DFT results

## MoCp(CO)2(NO) adsorbed on Mo(321)
rev-vdW-DF2 results
largest C-O bond length inside the adsorbate: 1.41 Å
molybdenum–nitrogen bond length in the adsorbate: 2.06 Å
nitrogen–oxygen bond length in the adsorbate: 1.49 Å